{"formula": "VNb2S6", "sg": "P-31m, trigonal", "xc": "LDA+SOC", "remark": "doubtful: it includes the strain energy of another functional's geometry", "E_mix (ref. VS2 and NbS2, both P-3m1) [meV/atom]": 27.95}
{"formula": "V2NbS6", "sg": "P-31m, trigonal", "xc": "MACE-MPA-0 (machine-learned potential)", "remark": "doubtful: it includes the strain energy of another functional's geometry", "E_mix (ref. VS2 and NbS2, both P-3m1) [meV/atom]": 17.55}